Within RPBE on r2SCAN geometries, vacancy-assisted Be migration in nickel monoaluminide [Pm-3m] (on Ni's site, paired with a vacancy of Ni, rich limits set by the pure elements or spontaneous vacancies, ignoring other compounds) (remark: the same calculation in r2SCAN missed its lab check; an upper bound; diffusion in real samples may be far faster) is found to have an activation energy of diffusion with equilibrium vacancies, Ni-rich of 3.21 eV and an activation energy of diffusion with equilibrium vacancies, Al-rich of 2.17 eV.
Vacancy-assisted Sc migration in AlOs [Pm-3m] (starting from Sc on Os's site and a vacancy of Os, whose lowest pair has Sc moved to Al's site, rich limits set by the pure elements or spontaneous vacancies, ignoring other compounds) was studied in PBEsol on r2SCAN geometries (remark: the same calculation in r2SCAN missed its lab check; an upper bound; diffusion in real samples may be far faster), where its activation energy of diffusion with equilibrium vacancies, Os-rich equals 4.18 eV and its activation energy of diffusion with equilibrium vacancies, Al-rich equals 3.48 eV.
Within RPBE on r2SCAN geometries, vacancy-assisted Au migration in tungsten hemicarbide [P-31m] (on W's site, paired with a vacancy of W, rich limits set by the pure elements or spontaneous vacancies, ignoring other compounds) (remark: the same calculation in r2SCAN missed its lab check; diffusion in real samples may be far faster) is found to have an activation energy of diffusion with equilibrium vacancies, W-rich of 4.03 eV and an activation energy of diffusion with equilibrium vacancies, C-rich of 3.98 eV.
Vacancy-assisted Au migration in molybdenum mononitride [Pnma] (on Mo's site, paired with a vacancy of Mo, axes b < c < a, rich limits set by the pure elements or spontaneous vacancies, ignoring other compounds) was studied in optB86b-vdW on r2SCAN geometries (remark: the same calculation in r2SCAN missed its lab check; the perfect host can distort, which makes this less sure; a structure wasn't relaxed in its final electronic state; diffusion in real samples may be far faster), where its activation energy of diffusion with equilibrium vacancies, Mo-rich equals 3.38 eV and its activation energy of diffusion with equilibrium vacancies, N-rich equals 2.31 eV.